## WMo2ReS8 in Cm, freestanding sheet, 2 layers thick
optB88-vdW results
density of states within about 0.2 eV of the Fermi energy: 0.430 states/eV per atom

## MoSi2-type Au2Al, (1 0 0) facet, 10.0 Å thin film
vdW-DF-cx results
density of states within about 0.2 eV of the Fermi energy: 0.337 states/eV per atom

## Mo3CoNi2Si3 in Imm2
MS-B86bl results
density of states within about 0.2 eV of the Fermi energy: 0.797 states/eV per atom

## Rh8Sn in I4/mmm
DFT (r2SCAN) results
density of states within about 0.2 eV of the Fermi energy: 1.525 states/eV per atom

## Ti4MoIr5 in P4/mmm, (1 0 1) facet, 8.5 Å thin film
r2SCAN+SOC results
density of states within about 0.2 eV of the Fermi energy: 0.794 states/eV per atom

## Rh2Co5 in R-3m
DFT (r2SCAN) results
density of states within about 0.2 eV of the Fermi energy: 0.968 states/eV per atom
spin polarisation in the vicinity of the Fermi level: -67.48 %
largest atomic spin magnetic moment: 2.062 Bohr magnetons

## Al4Si in I4/m, (1 0 1) facet, 13.5 Å thin film
DFT (LDA) results
remark: doubtful
density of states within about 0.2 eV of the Fermi energy: 0.371 states/eV per atom

## Mn2CoO6 in P-31m
rev-vdW-DF2+SOC results
remark: doubtful: the run may have ended in a false, metastable or unconverged electronic or spin state
density of states within about 0.2 eV of the Fermi energy: 0.391 states/eV per atom

## Ti3In in Pmmn
DFT (r2SCAN) results
density of states within about 0.2 eV of the Fermi energy: 0.800 states/eV per atom

## BaCa2Sn in Cmcm, (0 0 1) facet, 9.0 Å thin film
DFT (r2SCAN) results
density of states within about 0.2 eV of the Fermi energy: 1.139 states/eV per atom

## SrAgZn2In in Imm2, (1 0 0) facet, 8.7 Å thin film
HISS results
density of states within about 0.2 eV of the Fermi energy: 0.423 states/eV per atom

## TiRuCoGe in F-43m, (1 1 0) facet, 4.2 Å thin film
DFT-PBEsol results
density of states within about 0.2 eV of the Fermi energy: 0.641 states/eV per atom
largest atomic spin magnetic moment: 0.000 Bohr magnetons

## TiV2Ru in F-43m
DFT-PBEsol results
density of states within about 0.2 eV of the Fermi energy: 1.124 states/eV per atom
Fermi-surface average of vF: 3.847 10⁵ m/s
Hill shear modulus: 65.98 GPa
Young's modulus (Voigt–Reuss–Hill average): 179.5 GPa
elastic stiffness constant C11: 345.9 GPa
elastic stiffness constant C12: 148.8 GPa

## YZr4N4 in I4/m, (0 0 1) facet, 4.5 Å thin film
mBEEF results
density of states within about 0.2 eV of the Fermi energy: 0.416 states/eV per atom

## ZrTiSn in I4/mmm, (1 0 0) facet, 4.0 Å thin film
hybrid DFT (HSE06) results
density of states within about 0.2 eV of the Fermi energy: 0.535 states/eV per atom
spin polarisation in the vicinity of the Fermi level: 11.68 %

## Y2GeAs, film with its surfaces parallel to the (010) planes, roughly 11 angstroms thick, using the ordered phase's crystallographic axes, outermost yttrium atoms replaced by scandium
optB86b-vdW results
density of states within about 0.2 eV of the Fermi energy: 0.531 states/eV per atom